Simulation summary

Formula & Space group & System & Method & Remark & Result \\
\hline
α-nickel sulphide & P6$_{3}$/mmc, No. 194 & (0001) biaxial strain, ε = +1.2% & DFT-PBE & - & out-of-plane strain normal to (0001) -1.052 % \\
ordered Hf$_{0.5}$Zr$_{0.5}$ & P$\bar{6}$m2, No. 187 & (0001) biaxial strain, ε = -1.5% & PET-OMat-S (machine-learned potential) & without LO-TO splitting & top zone-centre optical mode 115 1/cm \\
Fe$_{2}$PtPd$_{2}$Ni$_{3}$ & Pmm2, No. 25 & - & DFT-r2SCAN & - & computed band gap E$_{g}$ 0.0 eV \\
alpha-tungstia & P4/nmm, No. 129 & (001) biaxial strain, ε = +1.5% & PET-OMat-S (machine-learned potential) & doubtful: the result may have an error that comes from the set-up or the analysis & frequency of the lowest Γ-point optical mode (negative values denote imaginary frequencies) -125.9 1/cm \\
NiPd & P$\bar{6}$m2, No. 187 & - & MACE-MPA-0 (machine-learned potential) & - & mean atomic volume 13 Å³ per atom \\
Ruddlesden-Popper Sr$_{2}$NdMn$_{2}$O$_{7}$ & - & - & PBE+U & - & cell length a 3.901 Å; c-axis length 20.13 Å \\
NaHZnP$_{2}$O$_{7}$ & P$\bar{1}$, No. 2 & ε_[100] = -3%, uniaxial & DFT-PBE & - & maximum first-shell Na–neighbour separation r$_{max}$ 2.864 Å; strain averaged over the two transverse directions 1.377 % \\
ordered In$_{0.5}$Ga$_{0.5}$As$_{0.5}$Sb$_{0.5}$ & R3m, No. 160 & ε_[11$\bar{2}$0] = +1.5%, uniaxial & PET-MAD-S 1.6 (machine-learned potential) & - & mean atomic volume 29 Å³ per atom \\
Cd$_{3}$Cu$_{5}$O$_{8}$ & Imm2, No. 44 & - & PBE+D3(BJ) & - & mean atomic volume 13 Å³ per atom \\
ordered SrHf$_{0.5}$Zr$_{0.5}$O$_{3}$ & Amm2, No. 38 & - & DFT-PBEsol & - & density 6.430 g/cm^3; ⟨d$_{NN}$⟩ 2.158 Å; cell length a 8.222 Å; b-axis length 5.810 Å; c-axis length 5.849 Å; mean distance d$_{avg}$ of the 4 nearest atoms from the Zr site 2.050 Å \\
WPI & P$\bar{6}$m2, No. 187 & - & DFT (LDA) & - & enthalpy of formation 0.1 eV atom⁻¹ \\
AlB$_{3}$P$_{4}$ & P$\bar{4}$3m, No. 215 & ε_[111] = +1%, uniaxial & GW (G0W0@PBEsol) & - & computed band gap E$_{g}$ 1.5 eV \\